Simulation summary

Formula & Case & Functional & Remark & Binding energy of the Rh 3d5/2 photoemission line (zero at the Fermi level, calibrated using one measured line) [eV] & Rh 3d5/2 binding energy shift relative to the substrate peak [eV] \\
\hline
bare Rh(111) & surface Rh atom (bonded to 9 Rh, and to N of the adsorbate; 0.3 Å above the adsorbate-free surface's top heavy atom; one of 4 alike) beside reacted Ta(NMe2)5 (split into C8H24N4Ta (on Rh) and C2H6N (on Rh)), coverage 1.01 per nm² & RPBE ΔSCF on r²SCAN+rVV10 geometries & its lab check passed, but had no case like this; other products may be lower & 307.07 & -0.15 \\